DFT results

crystal & system & theory & remark & ZPE(TS) − ZPE(initial state), H isotope [eV] & zero-point energy of the transition state minus that of the reactant state, with deuterium [eV] & ΔZPE of the reverse barrier with hydrogen [eV] & ΔZPE‡_rev (D) [eV] & ZPE(final state) − ZPE(initial state), H isotope [eV] & ΔE_ZPE (reaction, D) [eV] \\
\hline
Ge dangling bond backed by two Si and one Ge near the interface of SiO₂ on relaxed Si₀.₅Ge₀.₅(001) & 1.4 Å into the Si0.5Ge0.5 from interface 1, total charge +1, reaction: Ge-H + H in a bond of the channel → bare Ge + H2 & r2SCAN & one path at one site in one model; only H's modes are counted; the same calculation in HSE06 missed its lab check & -0.096 & -0.068 & -0.058 & -0.041 & -0.038 & -0.027 \\
O vacancy close to the Ge(001)/HfO₂ interface & 2.4 Å into the amorphous HfO2 from interface 1, the upper (001) face of Ge against HfO2, total charge +1, reaction: H in the O vacancy → the vacancy + H on a nearby anion & r2SCAN & one path at one site in one model; more than one step, with one saddle converged; only H's modes are counted; not checked against measurements & -0.071 & -0.050 & -0.171 & -0.121 & 0.099 & 0.070 \\